YF3(010), reaction Y(acac)2* + F* + Sn(acac)2(g) → Y(acac)3* + SnF(acac)(g) at a top Y atom (originally bonded to 8 F), 1.66 nm² cell | ωB97M-V//r2SCAN+rVV10 (remark: not checked against measurements; a state may be metastable) | reaction energy of the ligand's uptake: 0.14 eV
LaCl3(10-10), reaction La(OiPr)* + Cl* + iPrOH(g) → La(OiPr)2* + HCl(g) at a top La atom (originally bonded to 8 Cl), 1.96 nm² cell | HSE06-D3(BJ)//r2SCAN+rVV10 (remark: not checked against measurements) | reaction energy of the ligand's uptake: 0.52 eV
fluorinated w-ZnO(10-10) (11.9 F/nm²), reaction Zn* + F* + C2H6(g) → Zn(C2H5)* + HF(g) at a top Zn atom (originally bonded to 4 F and 1 O), 1.34 nm² supercell | rev-vdW-DF2//r2SCAN+rVV10 (remark: not checked against measurements; the surface is metastable, as it has a lower form) | reaction energy of the ligand's uptake: 1.46 eV
β-ZrF4 (100) facet, reaction Zr(NH2)3* + F* + NH3(g) → Zr(NH2)4* + HF(g) at a top Zr atom (originally bonded to 6 F), 1.54 nm² supercell | rev-vdW-DF2//r2SCAN+rVV10 (remark: not checked against measurements; a state may be metastable) | reaction energy of the ligand's uptake: 1.24 eV
pristine bixbyite In2O3(111) surface, reaction In(dmae)* + Hdmae(g) → In(dmae)2* + H* (on O) (dmae = 2-dimethylaminoethoxide) at a top In atom (originally bonded to 5 O), 1.78 nm² supercell | ωB97M-V//r2SCAN+rVV10 (remark: not checked against measurements; a state may be metastable) | reaction energy of the ligand's uptake: -1.00 eV
fluorinated α-Al2O3(0001), with 10.2 F per nm², reaction Al(py)* + pyridine(g) → Al(py)2* (py = pyridine) at a top Al atom (originally bonded to 3 F and 3 O), in a rebuilt form of the surface, 1.37 nm² cell | HSE06-D3(BJ)//r2SCAN+rVV10 (remark: not checked against measurements; a state may be metastable; the starting site has a lower form; the surface has many rebuilt forms, and lower ones may exist) | reaction energy of the ligand's uptake: -0.86 eV
fluorinated (-111) facet of m-ZrO2 carrying 18.0 F per square nanometre, reaction ZrBr3* + F* + SiBr4(g) → ZrBr4* + SiFBr3(g) at a top Zr atom (originally bonded to already come out onto the surface, 6.4 Å from its site, and has 6 F), after surface restructuring, in a cell of 1.33 nm² | ωB97M-V//r2SCAN+rVV10 (remark: not checked against measurements; a state may be metastable; includes a rearrangement of the surface; the surface has many rebuilt forms, and lower ones may exist; the surface is metastable, as it has a lower form) | reaction energy of the ligand's uptake: -0.13 eV
clean anatase TiO2(101), reaction Ti(HCOO)3* + HCOOH(g) → Ti(HCOO)4* + H* (on O) at a top Ti atom (originally bonded to 5 O), 1.55 nm² supercell | ωB97M-V//r2SCAN+rVV10 (remark: not checked against measurements; a state may be metastable; the last uptake includes an O atom's return to its site) | reaction energy of the ligand's uptake: -1.24 eV
InF3 (01-12), reaction InH* + F* + SiH4(g) → InH2* + SiH3F(g) at a top In atom (originally bonded to 6 F), 1.17 nm² supercell | r2SCAN+rVV10 (remark: not checked against measurements; a state may be metastable) | reaction energy of the ligand's uptake: -0.17 eV
non-crystalline HfF4, reaction Hf* + CO(g) → Hf(CO)* at a top Hf atom (originally bonded to 6 F), 1.39 nm² supercell | HSE06-D3(BJ)//r2SCAN+rVV10 (remark: not checked against measurements; one site of one small amorphous model) | reaction energy of the ligand's uptake: -0.47 eV
fluorinated (111) surface of cubic bixbyite Y2O3, 3.1 F atoms/nm², reaction Y(acac)* + F* + Hacac(g) → Y(acac)2* + HF(g) at a top Y atom (originally bonded to 3 O and 3 F), 1.94 nm² supercell | HSE06-D3(BJ)//r2SCAN+rVV10 (remark: not checked against measurements; a state may be metastable) | reaction energy of the ligand's uptake: 0.05 eV
chlorinated (-111)-oriented slab of monoclinic HfO2 with 9.2 × 10¹⁴ chlorine atoms per cm², reaction Hf* + NH3(g) → Hf(NH3)* at a top Hf atom (originally bonded to 4 O and 3 Cl), 1.31 nm² supercell | r2SCAN+rVV10 (remark: not checked against measurements; includes the strain of a crowded layer; may include a rearrangement of the surface) | reaction energy of the ligand's uptake: -1.54 eV
HfF4(100), reaction Hf(CH3)2* + F* + CH4(g) → Hf(CH3)3* + HF(g) at a top Hf atom (originally bonded to 6 F), 1.52 nm² cell | r2SCAN+rVV10 (remark: not checked against measurements) | reaction energy of the ligand's uptake: 3.13 eV
ScF3(100) at its fivefold site, reaction Sc* + F* + Ga(NMe2)3(g) → Sc(NMe2)* + GaF(NMe2)2(g) at a top Sc atom (originally bonded to 5 F), 1.62 nm² cell | HSE06-D3(BJ)//r2SCAN+rVV10 (remark: not checked against measurements; a state may be metastable) | reaction energy of the ligand's uptake: 0.47 eV
fluorinated β-Ga2O3(010), with 11.6 F per nm², reaction Ga(acnac)* + F* + Hacnac(g) → Ga(acnac)2* + HF(g) (acnac = 4-iminopent-2-en-2-olate) at a top Ga atom (originally bonded to 3 F and 2 O), 1.37 nm² cell | HSE06-D3(BJ)//r2SCAN+rVV10 (remark: not checked against measurements; a state may be metastable; the surface is metastable, as it has a lower form) | reaction energy of the ligand's uptake: -0.38 eV
fluorinated (-111) facet of m-ZrO2 carrying 18.0 F per square nanometre, reaction Zr* + F* + Hhfac(g) → Zr(hfac)* + HF(g) at a top Zr atom (originally bonded to already come out onto the surface, 6.4 Å from its site, and has 6 F), after surface restructuring, in a cell of 1.33 nm² | ωB97M-V//r2SCAN+rVV10 (remark: not checked against measurements; the surface has many rebuilt forms, and lower ones may exist; the surface is metastable, as it has a lower form) | reaction energy of the ligand's uptake: -0.68 eV
SnF4 (001), reaction Sn(CH3)3* + F* + CH4(g) → Sn(CH3)4* + HF(g) at a top Sn atom (originally bonded to 6 F), 1.65 nm² supercell | HSE06-D3(BJ)//r2SCAN+rVV10 (remark: not checked against measurements; a state is an ion pair, not a neutral adsorbed molecule; a state may be metastable) | reaction energy of the ligand's uptake: 1.17 eV
α-AlF3 (11-20) surface, reaction Al(acac)* + F* + Hacac(g) → Al(acac)2* + HF(g) at a top Al atom (originally bonded to 5 F), 1.39 nm² supercell | rev-vdW-DF2//r2SCAN+rVV10 (remark: not checked against measurements; a state may be metastable) | reaction energy of the ligand's uptake: -0.20 eV
ZnF2 (110), reaction Zn* + F* + HCl(g) → ZnCl* + HF(g) at a top Zn atom (originally bonded to 5 F), 1.65 nm² supercell | rev-vdW-DF2//r2SCAN+rVV10 (remark: not checked against measurements) | reaction energy of the ligand's uptake: -0.29 eV
sixfold-coordinated site on GaF3(01-12), reaction Ga(CH3)2* + F* + CH4(g) → Ga(CH3)3* + HF(g) at a top Ga atom (originally bonded to 6 F), 2.01 nm² supercell | RPBE//r2SCAN+rVV10 (remark: not checked against measurements; a state may be metastable) | reaction energy of the ligand's uptake: 1.82 eV
LaF3 (0001), reaction La* + en(g) → La(en)* (en = ethylenediamine) at a top La atom (originally bonded to 9 F), 1.33 nm² supercell | ωB97M-V//r2SCAN+rVV10 (remark: not checked against measurements) | reaction energy of the ligand's uptake: -1.65 eV
SrF2 (111), reaction SrH* + F* + SiH4(g) → SrH2* + SiH3F(g) at a top Sr atom (originally bonded to 7 F), 1.29 nm² supercell | ωB97M-V//r2SCAN+rVV10 (remark: not checked against measurements) | reaction energy of the ligand's uptake: 1.30 eV
BaF2(111), reaction Ba* + F* + SiI4(g) → BaI* + SiFI3(g) at a top Ba atom (originally bonded to 7 F), 1.48 nm² cell | HSE06-D3(BJ)//r2SCAN+rVV10 (remark: not checked against measurements) | reaction energy of the ligand's uptake: -1.02 eV
non-crystalline AlOF, reaction AlBr* + F* + HBr(g) → AlBr2* + HF(g) at a top Al atom (originally bonded to 4 F and 2 O), after surface restructuring, in a cell of 1.39 nm² | HSE06-D3(BJ)//r2SCAN+rVV10 (remark: not checked against measurements; a state may be metastable; one site of one small amorphous model) | reaction energy of the ligand's uptake: 0.30 eV